Calculated properties

compound; symmetry; case; method; remark; result
LiTl2TiCl6; P-3m1; (10-10) surface, 5.9 Å film; DFT-PBEsol; -; magnetization M 0.10 μB per atom
Ti5Zn2Ga5; #12; -; r2SCAN+SOC; -; density of states within about 0.4 eV of the Fermi energy 0.541 states/eV per atom
NbRuIr2; P4/mmm; neutral Ir vacancy, 32-atom cell, from the pure elements; DFT (LDA); doubtful: it includes the strain energy of another functional's geometry; defect formation energy 3.73 eV
NaScAs2O7; #5; neutral vacant O site (VO) (site 2 of 4), 33-atom host supercell, chemical potentials taken from the elemental phases; rMS-RPBEl; doubtful: it includes the strain energy of another functional's geometry; defect formation energy 1.94 eV
(110)-oriented BeZnTe2 surface; #122; film 10.3 angstroms in thickness; TM; -; VBM depth below vacuum 5.30 eV
FePt5; C2/m; Co substituting for Pt (site 2 of 3), 1 in 40; DFT-r2SCAN; doubtful: the cells may be in different spin or electronic states, so their differences needn't come from the stated change; "spin polarisation near the Fermi level -1.94 %; total spin magnetic moment of the cell 3.449 μ_B"
BaPtZn; #194; -; PET-MAD-S 1.6 (machine-learned potential); -; "G_VRH 21.25 GPa; VRH-averaged elastic modulus E 56.58 GPa; elastic modulus C11 100.4 GPa; elastic modulus C12 58.41 GPa; elastic modulus C13 35.69 GPa; elastic modulus C33 65.72 GPa"
(10-10)-oriented Ta2Co3Si surface; #194; film 12.5 angstroms in thickness; HISS; -; calculated E_gap 0.00 eV
(100)-oriented In3Ga2As3Sb2 surface; #44; film 6.5 angstroms in thickness; HISS; -; calculated E_gap 0.63 eV
Rb2VCl4Br2; #139; Ba replacing Rb (Ba_{Rb}), substituted fraction x = 1/8; DFT-r2SCAN; -; "density of states within about 0.4 eV of the Fermi energy 0.246 states/eV per atom; spin polarisation near the Fermi level 99.92 %; total spin magnetic moment of the cell 5 μ_B; largest atomic spin magnetic moment 1.235 μ_B"
(010)-oriented TaRhGe surface; #62; film 5.7 angstroms in thickness; TASK; -; density of states within about 0.2 eV of the Fermi energy 0.512 states/eV per atom
Ca4PtBiO; #107; neutral vacant Bi site (VBi), 35-atom host supercell, chemical potentials taken from the elemental phases; r2SCAN+D3(BJ); doubtful: it includes the strain energy of another functional's geometry; defect formation energy 3.36 eV
InBiSe2; R3m; (11-20) surface, 8.4 Å film; HSEsol; -; calculated E_gap 1.69 eV
(010)-oriented ZrTaC2 surface; #59; film 4.6 angstroms in thickness; DFT-PBEsol; -; work function φ 3.20 eV
CoSb2F12; P-1; sheet, 1 layer; GAM; -; largest atomic spin magnetic moment 2.730 μ_B
Ti2Ru4Ni2Al3Si; I4mm; -; DFT-r2SCAN; -; average volume per atom 13.1 Å3/atom